* C at the Σ9 (114)[1-10] symmetric tilt grain boundary in fcc Rh, 0.82 solute atoms per nm²: RPBE (remark: the same calculation in r2SCAN missed its lab check) segregation energy from its most stable site in bulk Rh (negative if bound) (most stable site) -0.45 eV
* Ru hopping along the coincidence-site interface of Rh(111) with Si-terminated cubic 3C-SiC(111), matched at 4:3 surface cells, rotated by 30°, SiC strained by 0.7% and 0.7%: RPBE (remark: the same calculation in r2SCAN missed its lab check; an idealized interface; not relaxed in its magnetic state) segregation energy from its most stable site in bulk Rh (negative if bound) 0.00 eV
* Ti diffusion along the Rh(111)/N-terminated TiN(111) coincidence interface, matched at 16:13 surface cells, rotated by 13.9°, TiN strained by -0.4% and -0.4%: r2SCAN (remark: this method missed its lab check; an idealized interface) segregation energy from its most stable site in bulk Rh (negative if bound) -1.24 eV